First-principles data

Crystal & Symmetry & Case & Functional & Remark & Result \\
\hline
cubic RbAu(110) surface & #221 & t$_{film}$ = 8.9 Å & vdW-DF-C09 & - & surface formation energy 0.43 J m⁻² \\
trigonal TaMoSe$_{3}$Te & #156 & - & rev-vdW-DF2 & doubtful & near-Fermi-level density of states (DOS, window half-width ≈ 0.4 eV) 0.449 states/eV per atom \\
CdSnO3 & R32 & In substituting for Sn, 1 in 6 & DFT-PBE & - & lattice parameter along the a axis 5.627 Å; c-axis length 14.65 Å; mean dopant–neighbour distance over the 6 closest atoms 2.216 Å; relative change in mean atomic volume 0.427 % \\
orthorhombic MgScGe$_{2}$ & #38 & - & DFT-PBEsol & - & lattice parameter along the a axis 3.746 Å; b lattice parameter 4.041 Å; c-axis length 9.974 Å \\